{"compound": "LiCu7Ga8O16(010) surface", "space_group": "No. 12", "method": "DFT (r2SCAN)", "surface energy σ [J/m2]": 1.09}
{"compound": "silicon diselenide(010) surface", "space_group": "No. 72", "method": "r2SCAN+rVV10", "surface energy σ [J/m2]": 0.13}
{"compound": "TaNbS4(010) surface", "space_group": "No. 6", "method": "r2SCAN+D4", "surface energy σ [J/m2]": 1.26}
{"compound": "ThNi5Si3(001) surface", "space_group": "No. 62", "system": "nonmagnetic calculation", "method": "DFT (r2SCAN)", "surface energy σ [J/m2]": 1.92}
{"compound": "Ba7Sn(BO3)6(3-2-12) surface", "space_group": "No. 148", "method": "DFT (r2SCAN)", "surface energy σ [J/m2]": 0.81}
{"compound": "LaOsGe3(112) surface", "space_group": "No. 107", "method": "DFT (r2SCAN)", "surface energy σ [J/m2]": 1.27}
{"compound": "Cu4Al(221) surface", "space_group": "No. 198", "method": "DFT (r2SCAN)", "surface energy σ [J/m2]": 1.70}
{"compound": "Cs8Hg7TiH8F48", "space_group": "Cm", "system": "(110) surface", "method": "DFT (r2SCAN)", "surface energy σ [J/m2]": 0.21}
{"compound": "Bi12GaO20", "space_group": "I23", "system": "(211) surface", "method": "r2SCAN+rVV10", "surface energy σ [J/m2]": 0.66}
{"compound": "Cu2Nb8O21(310) surface", "space_group": "No. 12", "method": "DFT (r2SCAN)", "surface energy σ [J/m2]": 0.96}
{"compound": "Ca3Ni4Ga4(211) surface", "space_group": "No. 217", "system": "nonmagnetic calculation", "method": "DFT (r2SCAN)", "surface energy σ [J/m2]": 1.25}
{"compound": "Sc4TaRu5", "space_group": "P4/mmm", "system": "(111) surface", "method": "DFT (r2SCAN)", "surface energy σ [J/m2]": 2.37}